Simulation summary

## P at the Σ3 (112)[1-10] symmetric tilt grain boundary in fcc Cu, one solute atom per 0.63 nm²
RPBE results
remark: only its sign in r2SCAN was checked against measurements
change in Griffith work of interfacial separation per solute atom (Rice-Wang, negative if embrittling), solute kept at the site where cleavage finds it: -0.42 eV